monoclinic AlIn₂N₈Sc₂Y₃ (space group P2/m) was studied in DSH, where its calculated E_g equals 2.4 eV. MgLaPt4Al2 (space group R-3m) was studied in r2SCAN, where its unit-cell parameter a equals 4.290 Å and its lattice parameter c equals 26.91 Å. Within PBEsol, a neutral La-on-Cd antisite in CsLaCdTe3 (space group Cmcm) (36-atom cell) is found to have a calculated largest E_g near the Fermi energy of 1.342 eV and a calculated E_LUMO − E_HOMO of 0.247 eV. a rhombohedral Ba₂NiZn(11-20) slab (space group R3m) (4.3 Å thick) was studied in r2SCAN+rVV10, where its surface energy equals 0.5 J m⁻². The (10-10) surface of Sc2ZrN3 (space group P-3m1) (11.0 Å film) was studied in r2SCAN+SOC, where its mean density of states in a window of roughly ±0.2 eV centred on E_F equals 0.203 states/eV per atom. a monoclinic CdCu₂S₃SeSi(010) slab (space group Cm) (3.9 Å thick) was studied in r2SCAN+D3(BJ)-ATM, where its E_vac − E_VBM equals 5.8 eV. A neutral Cu vacancy defect in trigonal AlCoCu (space group P3m1) (pure-element reservoirs, 27-atom supercell) was studied in r2SCAN, where its E_f equals 1.3 eV. Within r2SCAN, a neutral I vacancy defect in cubic IK₂LaO₆ (space group Fm-3m) (40-atom supercell) is found to have a M_tot per cell of 1 μB and a largest single-site spin moment (m_max) of 0.068 μB. Within LDA, a neutral Ge vacancy defect (site 9 of 11) in monoclinic Ge₁₁Si₂Sn (space group Cm) (pure-element reservoirs, 42-atom supercell) (remark: doubtful: it includes the strain energy of another functional's geometry) is found to have an E_f of 2.4 eV. The (001) surface of ZrNiGe (space group Pnma) (14.6 Å film) was studied in r2SCAN, where its mean NN distance equals 2.507 Å, its height difference between the highest and lowest nuclei in the film equals 13.43 Å and its shortest interatomic distance equals 2.337 Å. A neutral Zr vacancy defect in tetragonal HfZn₃Zr₂ (space group P4/mmm) (pure-element reservoirs, 24-atom supercell) was studied in r2SCAN, where its E_f equals 2.4 eV. tetragonal ordered Hf₀.₅Zr₀.₅Ga (space group I4₁md) was studied in HSE06, where its calculated E_g equals 0.0 eV.